Simulation summary

* monoclinic GeO<sub>2</sub>(110) slab [C2/m, No. 12], 11.3 Å film: hybrid DFT (HSE06) calculated band gap 3.51 eV; vs experimental value: bulk GeO2 (rutile, P42/mnm): band gap 4.68 eV